Simulation summary

Y4ZnAl3 (P4/mmm), Hf-on-Y substitution (next to 4 Al and 4 Zn), 25% Hf; DFT (PBEsol); electronic density of states near the Fermi level (within about 0.4 eV) 0.547 states/eV per atom
B20 NiSi(001) slab, 4.5 Å film; r2SCAN meta-GGA; surface energy σ 1.03 J/m^2
LaTlSeTe(11-20) slab (R3m), 6.7 Å film; evGW0@PBEsol; computed bandgap 2.88 eV
ZnIn2SeS3 (Cm); DFT (PBEsol); hole effective mass (harmonic mean over directions) 0.369 m_e; VRH shear modulus G 21.95 GPa; E_Hill 56.08 GPa; maximum zone-centre phonon frequency ω_max of the modelled cell 315.6 cm^-1; mixing enthalpy with respect to P-42m ZnIn2Se4 and P-42m ZnIn2S4 1.947 meV per atom; Hill-averaged Poisson ratio 0.277